Simulation summary

At the optB88-vdW level, Sn substituting for Hf (13-fold site) in Hf5Te4 (I4/m) (1 in 15) (remark: doubtful: it includes the strain energy of another functional's geometry) shows a ΔE_sub of 1.69 eV.